First-principles data

| formula | space group | theory | occupation n_5p per Sn atom | normalized first moment of the occupied Sn 5p projected density of states about EF [eV] |
|---|---|---|---|---|
| intermetallic LaSn | Cmcm, orthorhombic | r²SCAN | 2.8 | -2.05 |